DFT results

FeRhO2(OH)2 (space group R3m) by r2SCAN+rVV10 => formation energy from the elements -1.20 eV atom⁻¹
VBO4 (space group I41/amd) by DFT (r2SCAN) => volume per atom 7.9 Å³/atom